Crystal	Space group	Case	Theory	Result
Sr3Ru2Se7	I4/mmm, #139	-	PET-OMat-S (machine-learned potential)	cell volume per atom 25.1 Å3/atom
Sc2SiSe	Cmcm, #63	-	PBEsol	density of states within about 0.2 eV of the Fermi energy 0.475 states/eV per atom
NbZrW2C4	P2/m, #10	lattice parameters set to HfZrW2C4 values	optB88-vdW	density of states within about 0.2 eV of the Fermi energy 0.372 states/eV per atom
Li3SbS4	I4/mmm	-	r²SCAN	theoretical density 3.189 g/cm3; mean nearest-neighbour distance 2.521 angstrom; a-axis lattice constant 5.221 angstrom; cell length c 10.35 angstrom; average distance from the S site to the atoms in its nearest-neighbour shell 2.589 angstrom